At the r²SCAN on r²SCAN+rVV10 geometries level, an O atom (in C2H6AlO; bonded to H and Al; accepting an H bond from O) of the adsorbed product of the step O-AlEt2* + H2O → O-AlEt(OH)* + C2H6 (earlier: AlEt3 monomer binds at O-H and loses Et as C2H6) on hydroxylated α-Al₂O₃(0001) termination with 15.3 μ-OH/nm² (coverage 0.73 per nm²) (remark: the product may have lower forms) shows a Bader charge of O (ground state) of -1.45 e, a Bader charge of O (with the core hole, counting its charge) of -0.83 e and an adsorbate's gain of Bader electrons with the core hole (which overstates the charge transfer) of 0.12.
According to r²SCAN on r²SCAN+rVV10 geometries, a surface O atom (bonded to Hf, and to Si of the adsorbate; accepting an H bond from O; level with the adsorbate-free surface's top heavy atom) beside the adsorbed product of the step O-H* + Si(nPr)Cl3 → O-Si(nPr)Cl2* + HCl on hydroxylated monoclinic HfO₂(1̄11) surface (2.3 terminal OH/nm², 2.3 bridging OH/nm²) (coverage 0.76 per nm²) (remark: the product may have lower forms) has a Bader charge of O (ground state) of -1.46 e and a Bader charge of O (with the core hole, counting its charge) of -0.85 e.
At the r2SCAN level, Hf on the Si site neighboring an O self-interstitial (Hf_Si–Oᵢ) in low quartz (silicon dioxide) (charge -2) shows a Bader charge of O (one atom 0.6 Å from the defect's centre) of -1.47 e, a Bader charge of Si (one atom 1.7 Å from the defect's centre) of 3.23 e, a Bader charge of O (one atom 1.9 Å from the defect's centre) of -1.60 e, a Bader charge of Si (one atom 2.3 Å from the defect's centre) of 3.21 e, a Bader charge of O (mean over 2 atoms 2.7 Å from the defect's centre) of -1.62 e and a Bader charge of O (mean over 2 atoms 2.8 Å from the defect's centre) of -1.61 e.